formula	case	theory	remark	surface stress along the cell's 5.20 Å edge (positive if tensile) [N/m]	surface stress perpendicular to the cell's 5.20 Å edge (positive if tensile) [N/m]	magnitude of the shear surface stress along the cell's 5.20 Å edge [N/m]
freestanding (100)-oriented tetragonal ZrO2 (P42/nmc) thin film with a thickness of 8 cation layers	Miller indices referred to a 3.6 × 3.6 × 5.2 Å cell, 3 H2O adsorbed per 37 Å² surface cell on each side	r2SCAN+rVV10	not checked against measurements	-0.52	3.08	0.51
unsupported 6-cation-layer HfO2 (100) slab cleaved from the centrosymmetric orthorhombic Pbcn phase	Miller indices referred to a 4.9 × 5.7 × 5.2 Å cell, 2 H2O adsorbed per 30 Å² surface cell on each side	r2SCAN+rVV10	not checked against measurements	-1.74	-0.19	0.00